AM05+U gives a neutral O vacancy defect (site 3 of 5) in Ni2VPO7 (Cm, #8) (supercell of 33 atoms) a total spin magnetic moment of the cell of 12 μB and a largest single-site spin moment (m_max) of 1.803 μB. HSE12s gives Ga3AlP3Sb (Pmm2) a theoretical maximum bandgap in the neighbourhood of the Fermi energy of 1.412 eV and a theoretical energy gap between occupied and unoccupied states of 1.412 eV. r2SCAN+D3(BJ) predicts that Y3IrPdAgIn3 (P3, #143) has a density of states within about 0.4 eV of the Fermi energy of 0.512 states/eV per atom. hybrid DFT (HSE06) predicts that Sc4Co2Au(0001) surface (R-3m, #166) (film 21.3 angstroms in thickness) has a work function Φ of 2.80 eV. DFT (PBEsol) predicts that HfAgZn(11-20) surface (P-6m2, #187) (film 4.5 angstroms in thickness) has a density of states within about 0.2 eV of the Fermi energy of 0.788 states/eV per atom. HSEsol predicts that Sc5Co4Ga (P4/mmm, #123) has a density of states within about 0.2 eV of the Fermi energy of 0.311 states/eV per atom, a spin polarisation of the electronic states near the Fermi level of 1.85 % and a largest single-site spin moment (m_max) of 1.538 μB. hybrid DFT (HSE06) gives a film, in (100) orientation, of Zr2PdH2 (thickness ~8 Å, F replacing the outermost H atoms) a density of states within about 0.2 eV of the Fermi energy of 0.484 states/eV per atom. DFT (LDA) gives a Cd-for-Mg substitution in MgRh2Pt (P4/mmm, #123) (1 out of 8) (remark: doubtful: it includes the strain energy of another functional's geometry) a substitution energy E_sub of 1.43 eV. r2SCAN+D3(BJ) predicts that Sb4Te2Se (C2/m, #12) has an a-axis length of 7.336 Å, a unit-cell edge length b of 4.237 Å and a c lattice constant of 27.95 Å. DFT (r2SCAN) gives Ge3Si2C (P3m1, #156) an a-axis length of 3.717 Å and a c lattice constant of 9.177 Å. DFT (LDA) predicts that a neutral N vacancy defect (site 1 of 2) in B5N2PAs2 (Cm, #8) (30-atom supercell, referenced to the pure elements) (remark: doubtful: it includes the strain energy of another functional's geometry) has a defect formation enthalpy ΔH_f of 4.66 eV. DFT (PBEsol) predicts that neutral antisite Pt on the Cu sublattice (site 5 of 5) in Pt4NiCu11 (Fmmm, #69) (32-atom supercell, referenced to the pure elements) has a defect formation enthalpy ΔH_f of 0.17 eV. r2SCAN+D4 predicts that Cu3AgAl4O8 (R-3m, #166) has an average high-frequency dielectric constant of 5.269 and a static refractive index n(0) averaged over directions of 2.296. PET-OMat-S (machine-learned potential) predicts that Sc3Ru2NiSn3 (P-62m) (remark: without LO-TO splitting) has an ω_max(Γ) of 226 cm-1. DFT (PBEsol) predicts that Nb11W (Immm, #71) (remark: without LO-TO splitting) has an ω_max(Γ) of 216 cm-1. DFT (r2SCAN) gives a Cl-for-Se substitution (next to 3 Ba and 3 La) in BaLa2Se3 (P-3m1, #164) (1 out of 12) an a-axis length of 4.397 Å, a c lattice constant of 10.94 Å, a mean distance between the dopant and its 6 nearest neighbours of 3.224 Å and a change in average atomic volume of -0.711 %. hybrid DFT (HSE06) predicts that a neutral La vacancy defect (13-fold site) in La3Rh2C2N3 (I4/mmm, #139) (50-atom supercell, referenced to the pure elements) (remark: doubtful: it includes the strain energy of another functional's geometry) has a defect formation enthalpy ΔH_f of 3.62 eV. PET-OMat-S (machine-learned potential) predicts that HfZrNi3 (Cmc21, #36) has a formation energy of -0.42 eV per atom. r2SCAN+D3(BJ) predicts that Sb substituting for Se (site 2 of 4) in TiHf2TaSe8 (P2/m) (1 in 16) has a density of states within about 0.4 eV of the Fermi energy of 0.311 states/eV per atom. HSE06+D3(BJ) predicts that P substituting for S (site 1 of 4) in HfZrNb2S8 (C2/m) (1 in 16) has a density of states within about 0.4 eV of the Fermi energy of 0.281 states/eV per atom. MS-B86bl predicts that Ir2Si (Pnma, #62) has a density of states within about 0.4 eV of the Fermi energy of 0.469 states/eV per atom. r2SCAN+D4 predicts that Rb2TeO2F4(110) surface (C2/m, #12) (film 15.6 angstroms in thickness) has a valence band maximum below the vacuum level of 5.93 eV. r2SCAN+D3(BJ) gives the neutral Pt self-interstitial in HfTiPtS6 (P3m1, #156) (36-atom supercell, referenced to the pure elements) a defect formation enthalpy ΔH_f of 0.58 eV. DFT (PBEsol) predicts that a Ge-for-C substitution (next to 4 Si) in Ti2Si3C5 (Imm2, #44) (1 out of 25) has a substitution energy E_sub of 2.23 eV.